Calculated properties

bond scission (CH3)3CNH2(a) → CH3C(CH2)(CH3)NH2(a) + H(a) on Ru(0001) with an ethylbenzene adlayer of 1.3 molecules/nm², 1.59 nm² cell, PhEt: ethylbenzene / r²SCAN+rVV10//rev-vdW-DF2 (remark: the same calculation in rev-vdW-DF2 missed its lab check on clean surfaces' barriers) / activation energy (E_a) relative to the adsorbed reactant state: 0.67 eV